RPBE gives a neutral Al-on-B antisite (site 1 of 2) in AlGaB2P4 (space group P3m1) (32-atom cell, from the pure elements) (remark: doubtful: it includes the strain energy of another functional's geometry) a defect formation energy of -0.18 eV.